First-principles data

We ran r²SCAN+rVV10//rev-vdW-DF2 on EtCp-covered CoSi(100) with Co/Si termination (1.56 nm² cell) (remark: not checked against measurements; the slab's lower magnetic state isn't used) and found that its mean formation energy per adsorbate (0.6 per nm², against CH4(g) and H2(g)) is 6.36 eV, its mean formation energy per adsorbate (1.3 per nm², against CH4(g) and H2(g)) is 6.35 eV, its mean formation energy per adsorbate (1.9 per nm², against CH4(g) and H2(g)) is 6.44 eV, its mean formation energy per adsorbate (2.6 per nm², against CH4(g) and H2(g)) is 6.55 eV and its mean formation energy per adsorbate (3.8 per nm², against CH4(g) and H2(g)) is 7.20 eV.

We ran optB88-vdW//rev-vdW-DF2 on CHC/γ-TiAl(110) (Al-terminated) (remark: the same calculation in rev-vdW-DF2 missed its lab check) and found that its formation energy (against CH4(g) and H2(g)) is 2.04 eV.

When a Zn atom (bonded to 5 O at 1.98 to 2.17 Å) in amorphous In-Zn oxide (In:Zn = 2:1) (defect-free, quenched sample 1) is calculated with r²SCAN with semicore states (remark: such values missed their lab check; a learned potential made the glass), the quadrupole coupling C_Q of ⁶⁷Zn is 26.9 MHz.

When the reaction [C2H3O2]* + HfCp(NMe2)3 → NMe2* + [C2H3O2]Hf(C5H5)(NMe2)2* (HfCp(NMe2)3 = (cyclopentadienyl)tris(dimethylamido)hafnium) at a full inhibitor layer of acetic acid (bound by AcOH + OH* → C2H3O2* + H2O; 6.7 per nm²), less one molecule per cell, on amorphous HfO2 surface bearing 6.7 OH groups per nm² (1.19 nm² cell) is calculated with r²SCAN+rVV10 (remark: one patch of a glass that a learned potential made), the reacting Hf-O distance at the transition state (shorter of two) is 2.14 Å, the reacting Hf-O distance at the transition state (longer of two) is 3.83 Å, the reacting N-Hf distance at the transition state (shorter of two) is 2.35 Å and the reacting N-Hf distance at the transition state (longer of two) is 2.99 Å.

We ran r²SCAN ΔSCF on r²SCAN+rVV10 geometries on a Cl atom (bonded to W) of intact adsorbed WCl5 on NiAl(110) (clean surface) (coverage 1.08 per nm²) (remark: not checked against measurements) and found that its initial-state part of the Cl 2p3/2 shift (relative to Cl bonded to H in gaseous HCl, after adding the adsorbate-free surface's work function) is -1.24 eV.

When an isolated pair of neutral Rh and Cd atoms (lowest electronic state found, relative to the separate atoms) is calculated with scalar-relativistic LDA (remark: not checked against measurements), the interaction energy (1.4 Å apart) is 39.17 eV, the interaction energy (1.5 Å apart) is 24.71 eV, the interaction energy (1.6 Å apart) is 15.19 eV, the interaction energy (1.8 Å apart) is 4.877 eV, the interaction energy (2 Å apart) is 0.541 eV and the interaction energy (2.2 Å apart) is -1.220 eV.

When gaseous MoCl4(NEtMe) (name: tetrachloro(ethylmethylamido)molybdenum) is calculated with ωB97M-V without VV10//ωB97X-D3(BJ) (remark: not checked against measurements), the mean static electronic polarizability is 22.9 Å³.

When aqueous [Hg(OH)3]⁻ (T-shaped, singlet) is calculated with ωB97M-V/SMD//B3LYP-D4 with no outer waters, the HOMO energy is -9.075 eV, the LUMO energy (may be a diffuse state) is 0.572 eV, the continuum solvation energy is -334.2 kJ/mol and the dipole moment (about the center of mass) is 11.16 D.

When Zn on Si's site in diamond cubic Si [Fd-3m] (charge -1, spin 1/2, about Cs symmetry, nucleus: Si with 4 Si at 2.36 to 2.37 Å, 3.81 Å from the atom with the most spin, mean of 2 alike) is calculated with r²SCAN on HSE06 geometries (remark: the isotropic part lacks core polarization), the isotropic ²⁹Si hyperfine coupling a is -18.7 MHz and the axial ²⁹Si hyperfine coupling b (A∥ = a + 2b) is -4.70 MHz.

When TaCl5 on amorphous InGaZnO4 with 6.9 OH/nm² (coverage 0.86 per nm², intact) is calculated with r²SCAN+rVV10 (remark: one small patch, and a learned potential made the glass; the surface is metastable, as it has a lower form; at best metastable, as a reacted form is lower in r2SCAN+rVV10; a bond of the surface opens), the net Bader charge on the adsorbate is -0.29 e and the vacuum level shift on adsorption is 1.28 eV.

When tetragonal (P42/nmc) HfO2 doped with 25 at.% Sn (cation basis) (stress-free, one quasi-random Hf24Sn8O64 cell) is calculated with HSE06 on r²SCAN+rVV10 geometries (remark: not checked against measurements; the tetragonal cell is distorted, and is tetragonal only on average), the theoretical band gap (counting any defect levels) is 5.26 eV.

We ran CCSD(T)//ωB97X-D3(BJ) on gaseous BF3(NH3) (name: amminetrifluoroboron) (remark: not checked against measurements) and found that its vertical ionization energy is 13.70 eV and its adiabatic ionization energy (the cation is in loosely held pieces) is 10.63 eV.